Simulation summary

With rev-vdW-DF2, we obtain for the band of the O-H stretch of OH bonded to Hf (one mode per cell) at the reacting site after the step O-HfCl3* + H2O → O-HfCl2(OH)* + HCl (earlier: HfCl4 binds at O-H and loses Cl as HCl) on Q³ α-cristobalite SiO2(101) surface (4.9 SiOH nm⁻²) (simulation cell of 1.6 nm²) (remark: not checked against measurements; the product may have lower forms) an infrared intensity I_⊥ (per cell, field perpendicular to the surface plane) of 22 km/mol.
Calculations on the band of the bend of SiH bonded to three Si (6 modes per cell) at the reacting site before the step SiH2Cl* → SiH* + HCl(g) (at two bonded surface atoms (Si-SiH2Cl and Si-H)) on otherwise H-terminated Si(110) (simulation cell of 1.3 nm²) with r2SCAN+rVV10 (remark: not checked against measurements; this method's intensities are noisy on Si and Ge, and weak ones by twofold or more) yield an infrared intensity I_⊥ (per cell, field perpendicular to the surface plane) of 3.6 km/mol.
With r2SCAN+rVV10, we obtain for the band of the rock of NH2 bonded to Si (the lower in wavenumber of 2 such; 2 modes per cell) at the reacting site after the step N-H* + MoCl5 → N-MoCl4* + HCl on (0001) surface of β-Si3N4 bearing 6.0 NH2 and 6.0 NH per square nanometer (simulation cell of 1.5 nm²) (remark: not checked against measurements; the product may have lower forms; less sure, as it couples to atoms that were held) an infrared intensity I_⊥ (per cell, field perpendicular to the surface plane) of 0.5 km/mol.